We ran r2SCAN+rVV10 on BaB2C5 (Amm2) and found that its net magnetization is 0.0 μ_B/atom.

When Sm4Re3Al5 (P21) is calculated with r2SCAN (remark: 4f moments left out), the net magnetization is 0.0 μ_B/atom.

We ran r2SCAN+rVV10 on CsCu3S2 (P-3m1) and found that its net magnetization is 0.0 μ_B/atom.

When NaTaSi2P4 (R3m) is calculated with r2SCAN, the net magnetization is 0.0 μ_B/atom.

We ran r2SCAN+rVV10 on SnF4 (I4/mmm) and found that its net magnetization is 0.0 μ_B/atom.

When EuCu8Cd3Ge4Te4Se12 (Pm) is calculated with r2SCAN+rVV10 (remark: the magnetic order is undecided), the net magnetization is 0.2 μ_B/atom.

When Sn4Te3S (R3m) is calculated with r2SCAN+rVV10, the net magnetization is 0.0 μ_B/atom.

When BiGeTaO6 (P312) is calculated with r2SCAN, the net magnetization is 0.0 μ_B/atom.

When ZrCoGa2 (I4mm) is calculated with r2SCAN (remark: the magnetic order is undecided), the net magnetization is 0.0 μ_B/atom.

When Ni6IrCu (P4/nmm) is calculated with r2SCAN, the net magnetization is 0.6 μ_B/atom.

When CaBeSi2S6 (I4/mcm) is calculated with r2SCAN+rVV10, the net magnetization is 0.0 μ_B/atom.

We ran r2SCAN on Zr3CN2 (I4/mmm) and found that its net magnetization is 0.0 μ_B/atom.